{"formula": "HgBr3", "sg": "C2", "xc": "DFT-PBEsol", "remark": "doubtful", "lattice constant b [Å]": 6.260, "lattice constant c [Å]": 9.016, "β of the conventional cell [°]": 122.9}